Computed values

Crystal; Symmetry; System; Theory; Result
monoclinic K2HOBr(100) slab; P2_1/m; film 12.6 angstroms in thickness; PBEsol; surface energy per unit area 0.2 J m⁻²
tetragonal Cs2SnCl4Br2(100) slab; I4/mmm; film 15.0 angstroms in thickness; r²SCAN; calculated minimum direct band gap 2.635 eV